Computed values

GaAg2BaGe (P4/nmm, tetragonal) was studied in PET-OMAD-S (machine-learned potential), where its volume equals 22.3 Å³ per atom.

Al3Rh3Ir2CoTi3 (Imm2, orthorhombic) was studied in DFT (r2SCAN), where its volume equals 13.8 Å³ per atom.